Computed values

C on Si's site next to interstitial H in 4H-SiC in P63mc (in its lowest form at each charge) was studied in DD-r2SCAN (remark: not checked against measurements), where its lowest eigenvalue of the elastic dipole tensor in charge state -1, with the Fermi level at the VBM (positive for lattice expansion) equals -8.7 eV, its intermediate principal component of the defect elastic dipole in charge state -1, Fermi energy at the valence-band maximum, positive for a defect that expands the host equals -8.4 eV and its maximum principal elastic dipole, charge -1, E$_F$ − E$_{VBM}$ = 0 (positive for expansion) equals 13.0 eV.

B$_{\mathrm{Ga}}$ in wurtzite gallium mononitride in P6$_3$mc, no. 186 (in its lowest form at each charge) was studied in DD-r2SCAN (remark: not checked against measurements), where its lowest eigenvalue of the elastic dipole tensor in charge state +1, with the Fermi level at the VBM (positive for lattice expansion) equals -11.3 eV, its intermediate principal component of the defect elastic dipole in charge state +1, Fermi energy at the valence-band maximum, positive for a defect that expands the host equals -11.3 eV and its maximum principal elastic dipole, charge +1, E$_F$ − E$_{VBM}$ = 0 (positive for expansion) equals -2.0 eV.

P on O's site in MgO in Fm-3m (in its lowest form at each charge) was studied in HSE (remark: the supercell may bias an open shell's anisotropy; not checked against measurements), where its algebraically smallest eigenvalue of P$_{ij}$, the elastic dipole tensor, in the 0 charge state (positive if the crystal expands) equals 16.1 eV, its intermediate eigenvalue of the elastic dipole tensor in charge state 0 (positive for lattice expansion) equals 24.2 eV and its highest principal component of the elastic dipole tensor, P$_{max}$ (charge state 0, positive for expansion of the host) equals 24.2 eV.

Within r²SCAN, Mg on Hf's site in monoclinic HfO2 in P21/c (in its lowest form at each charge) (remark: not checked against measurements) is found to have a lowest eigenvalue of the elastic dipole tensor in charge state -2, with the Fermi level at the VBM (positive for lattice expansion) of -2.5 eV, an intermediate principal component of the defect elastic dipole in charge state -2, Fermi energy at the valence-band maximum, positive for a defect that expands the host of 0.4 eV and a maximum principal elastic dipole, charge -2, E$_F$ − E$_{VBM}$ = 0 (positive for expansion) of 7.8 eV.

Within DD-r2SCAN, the W$_{\mathrm{In}}$-V$_{\mathrm{In}}$ complex in cubic diindium trioxide (in its lowest form at each charge) (remark: not checked against measurements) is found to have an algebraically smallest eigenvalue of P$_{ij}$, the elastic dipole tensor, in the 0 charge state (positive if the crystal expands) of -3.2 eV, an intermediate eigenvalue of the elastic dipole tensor in charge state 0 (positive for lattice expansion) of 0.5 eV and a highest principal component of the elastic dipole tensor, P$_{max}$ (charge state 0, positive for expansion of the host) of 2.7 eV.

Within DD-r2SCAN, the B$_{\mathrm{Si}}$-V$_{\mathrm{Si}}$ complex in zinc-blende Si$_{0.5}$Ge$_{0.5}$ (an ordered alloy, in its lowest form at each charge) (remark: the spin is unsure; the pair may not be bound; not checked against measurements) is found to have a lowest eigenvalue of the elastic dipole tensor in charge state -2, with the Fermi level at the VBM (positive for lattice expansion) of -16.6 eV, an intermediate principal component of the defect elastic dipole in charge state -2, Fermi energy at the valence-band maximum, positive for a defect that expands the host of -15.1 eV and a maximum principal elastic dipole, charge -2, E$_F$ − E$_{VBM}$ = 0 (positive for expansion) of -10.5 eV.

C on Si's site in B20 CoSi in P213 was studied in RPBE (remark: not checked against measurements), where its minimum principal component of the elastic dipole tensor (positive = expansive) equals -9.5 eV, its second-largest principal component of the elastic dipole tensor (positive if the defect expands the lattice) equals 0.1 eV and its largest eigenvalue of the defect force-dipole tensor (positive when the defect expands the lattice) equals 0.1 eV.

Within r²SCAN, the Sn$_{\mathrm{Ti}}$-V$_{\mathrm{Ti}}$ complex in rock-salt titanium(III) nitride (in the lowest form on its migration path) (remark: a rival form or path lies close; not checked against measurements) is found to have a minimum principal component of the elastic dipole tensor (positive = expansive) of 5.3 eV, a second-largest principal component of the elastic dipole tensor (positive if the defect expands the lattice) of 5.9 eV and a largest eigenvalue of the defect force-dipole tensor (positive when the defect expands the lattice) of 6.9 eV.

Within HSEsol, Zn$_{\mathrm{Ga}}$ in indium gallium zinc oxide in P2/m, no. 10 (with its cations ordered, in its lowest form at each charge) (remark: not checked against measurements) is found to have a lowest eigenvalue of the elastic dipole tensor in charge state -1, with the Fermi level at the VBM (positive for lattice expansion) of -0.6 eV, an intermediate principal component of the defect elastic dipole in charge state -1, Fermi energy at the valence-band maximum, positive for a defect that expands the host of 2.9 eV and a maximum principal elastic dipole, charge -1, E$_F$ − E$_{VBM}$ = 0 (positive for expansion) of 5.4 eV.

Within r²SCAN, Ge$_{\mathrm{Si}}$ in orthorhombic nickel monosilicide in Pnma, no. 62 (remark: not checked against measurements) is found to have a minimum principal component of the elastic dipole tensor (positive = expansive) of 3.0 eV, a second-largest principal component of the elastic dipole tensor (positive if the defect expands the lattice) of 3.0 eV and a largest eigenvalue of the defect force-dipole tensor (positive when the defect expands the lattice) of 3.3 eV.

Within HSE, V$_{\mathrm{Ge}}$ in rutile germanium(IV) oxide (in its lowest form at each charge) (remark: the same atoms are lower as another defect; a doubtful state; the supercell may bias an open shell's anisotropy; not checked against measurements) is found to have an algebraically smallest eigenvalue of P$_{ij}$, the elastic dipole tensor, in the 0 charge state (positive if the crystal expands) of 6.9 eV, an intermediate eigenvalue of the elastic dipole tensor in charge state 0 (positive for lattice expansion) of 7.5 eV and a highest principal component of the elastic dipole tensor, P$_{max}$ (charge state 0, positive for expansion of the host) of 27.9 eV.

The V$_{\mathrm{Zn}}$-H$_{\mathrm{i}}$ complex in zinc-blende ZnS in F-43m, no. 216 (in its lowest form at each charge) was studied in r²SCAN (remark: not checked against measurements), where its lowest eigenvalue of the elastic dipole tensor in charge state -1, with the Fermi level at the VBM (positive for lattice expansion) equals -3.9 eV, its intermediate principal component of the defect elastic dipole in charge state -1, Fermi energy at the valence-band maximum, positive for a defect that expands the host equals -1.8 eV and its maximum principal elastic dipole, charge -1, E$_F$ − E$_{VBM}$ = 0 (positive for expansion) equals -1.8 eV.

Within r²SCAN, F on O's site next to Ga on Hf's site in HfZrO4 in Pc (an ordered alloy, in its lowest form at each charge) (remark: not checked against measurements) is found to have an algebraically smallest eigenvalue of P$_{ij}$, the elastic dipole tensor, in the 0 charge state (positive if the crystal expands) of -5.0 eV, an intermediate eigenvalue of the elastic dipole tensor in charge state 0 (positive for lattice expansion) of -2.2 eV and a highest principal component of the elastic dipole tensor, P$_{max}$ (charge state 0, positive for expansion of the host) of 4.6 eV.

Within DD-r2SCAN, Al on Ti's site next to N on O's site in anatase TiO2 in I41/amd (in its lowest form at each charge) (remark: the pair may not be bound; not checked against measurements) is found to have a lowest eigenvalue of the elastic dipole tensor in charge state -2, with the Fermi level at the VBM (positive for lattice expansion) of -4.0 eV, an intermediate principal component of the defect elastic dipole in charge state -2, Fermi energy at the valence-band maximum, positive for a defect that expands the host of 1.4 eV and a maximum principal elastic dipole, charge -2, E$_F$ − E$_{VBM}$ = 0 (positive for expansion) of 5.0 eV.

The C$_{\mathrm{As}}$-O$_{\mathrm{As}}$ complex in cubic aluminium arsenide (in its lowest form at each charge) was studied in HSE (remark: the pair may not be bound; not checked against measurements), where its lowest eigenvalue of the elastic dipole tensor in charge state -2, with the Fermi level at the VBM (positive for lattice expansion) equals -31.2 eV, its intermediate principal component of the defect elastic dipole in charge state -2, Fermi energy at the valence-band maximum, positive for a defect that expands the host equals -28.1 eV and its maximum principal elastic dipole, charge -2, E$_F$ − E$_{VBM}$ = 0 (positive for expansion) equals -15.1 eV.

The Al$_{\mathrm{Si}}$-As$_{\mathrm{Si}}$ complex in diamond cubic elemental silicon (in its lowest form at each charge) was studied in r²SCAN, where its algebraically smallest eigenvalue of P$_{ij}$, the elastic dipole tensor, in the 0 charge state (positive if the crystal expands) equals 3.8 eV, its intermediate eigenvalue of the elastic dipole tensor in charge state 0 (positive for lattice expansion) equals 4.4 eV and its highest principal component of the elastic dipole tensor, P$_{max}$ (charge state 0, positive for expansion of the host) equals 4.4 eV.